First-principles data

cubic FrCsPb2F6 in Fm-3m, -2.4% (111) biaxial strain, out-of-plane dimension fixed by r2SCAN → calculated minimum direct band gap 2.939 eV
orthorhombic InI in Cmcm by PBEsol → frequency of the lowest Γ-point optical mode (negative values denote imaginary frequencies) 23.55 cm⁻¹